Computed values

Compound & Symmetry & Theory & Remark & Highest-frequency Γ mode without LO–TO splitting [1/cm] \\
\hline
Ta2MnFeIr2Al2 & P-4m2 & LDA & without LO-TO splitting & 351 \\